Compound & Symmetry & System & Functional & Remark & Result & experiment \\
\hline
zinc-blende aluminum nitride & - & iron at the aluminum position, 1/27 substitution & LDA+U & - & net spin magnetic moment per cell 5 Bohr magnetons; maximum atom-resolved spin moment 3.976 Bohr magnetons & - \\
Ti2HfCN2 & I4/mmm & - & GGA-PBEsol & - & heat of formation -1.55 eV atom⁻¹ & - \\
wurtzite AlP & P63mc & - & GGA-PBE & - & V/N 20.9 Å³/atom & - \\
Sn3Ge5 & P-43m, cubic & - & DFT-LDA & - & compression modulus 59 GPa & - \\
InAl2PAs2 (1 0 0) & I-4m2, tetragonal & 10.1 Å thick film & revTPSS & - & calculated energy band gap 0.64 eV & - \\
In2AlP2Sb (1 0 0) & I4mm, tetragonal & 7.4 Å thick film & GGA-PBE & - & surface formation energy 0.32 J m-2 & - \\
ZrTiSi2 & Pmn21, orthorhombic & - & GGA-PBE & - & lattice constant a 3.729 angstrom; unit-cell parameter b 6.768 angstrom; lattice parameter c 5.184 angstrom; density 4.957 g/cm^3; average nearest-neighbor distance 2.545 angstrom; separation of the closest pair of atoms 2.442 angstrom & - \\
defect chalcopyrite zinc gallium telluride & - & - & r2SCAN meta-GGA & - & density 5.520 g/cm^3; average nearest-neighbor distance 2.643 angstrom; lattice constant a 6.015 angstrom; lattice parameter c 11.89 angstrom; average distance from Ga to its 4 nearest neighbors 2.641 angstrom & density 5.67 g/cm³ (defect chalcopyrite, structure assignment uncertain), a = 5.937, c = 11.87 Å (defect chalcopyrite, 298 K, structure type marked uncertain) \\
SiO2 (silica) & Pna21, orthorhombic & - & r2SCAN meta-GGA & doubtful: it includes the strain energy of another functional's geometry & heat of formation -3.01 eV atom⁻¹ & SiO2 (α-quartz): formation enthalpy -910.7 kJ/mol, or -3.146 eV/atom (298 K, assessed for consistency with phase equilibria) \\
Ga4AlP5 & - & (100) film, about 9 Å thick ({310} on the underlying cubic axes) & PBE0@PBE & - & calculated energy band gap 2.54 eV & - \\
TiZrNTe2 & R3m, rhombohedral & - & DFT-LDA & - & V/N 19.4 Å³/atom & - \\
CoZn (10-10) & P6/mmm, hexagonal & 15.5 Å thick film & GGA-PBE & - & surface formation energy 1.29 J m-2 & - \\